Calculated properties

crystal  symmetry  method  result  experiment
Al3CuTi4  Pmma, orthorhombic  r²SCAN  electronic density of states at the Fermi level N(E_F) 0.52 per eV per atom  -
Ni3Co3Se8  R-3m  r²SCAN  absorption cross section per particle volume (C_abs/V) for a small sphere immersed in water, 400 to 700 nm 18 μm²/μm³; absorption cross section per particle volume (C_abs/V) for a small sphere immersed in water, 700 to 1350 nm 5.8 μm²/μm³  -
ScZrIr  Pnma  r²SCAN  number of 3d electrons per scandium atom in filled states 1.7; normalized first moment of the occupied Sc 3d projected density of states about E_F -1.93 eV; number of 4d electrons per zirconium atom in filled states 3.1; normalized first moment of the occupied Zr 4d projected density of states about E_F -2.29 eV; number of 5d electrons per iridium atom in filled states 8.0; normalized first moment of the occupied Ir 5d projected density of states about E_F -3.05 eV  -
indium selenide bromide  C2/m, monoclinic  r²SCAN+rVV10  effective hole mass along a direction tilted 28° from the normal to the a–b plane 0.34 m₀; b-axis hole effective mass 3.3 m₀  -
Y2SrF8  C2/m, monoclinic  r²SCAN  incompressibility 90 GPa  -
lithiophilite (LMP)  -  r²SCAN+U shifted to the HSE06 gap  index of refraction along a at a wavelength of 589 nm 1.69; refractive index along the b axis at 589 nm 1.68; RI at 589 nm (along c) 1.69  refractive index 1.669 (lithiophilite, olivine type, at 589 nm, least principal value, natural mineral)
BaSnS2  Pmn21  r²SCAN+rVV10  c-axis hole effective mass 0.35 m₀; m*_h,a 0.68 m₀; b-axis hole effective mass 1.3 m₀  -
NpZnBaO5  C2/c, monoclinic  r²SCAN shifted to the HSE06 gap  energy at which direct absorption first reaches 1 per micrometre 4.35 eV; calculated onset–gap separation (E_onset − E_gap) 0.80 eV; energy at which direct absorption first reaches 10 per micrometre 4.54 eV; α_dir(589 nm) 0.00 per μm; ideal solar cell efficiency for a 0.5 μm thick absorber with direct absorption only 0.0 %  -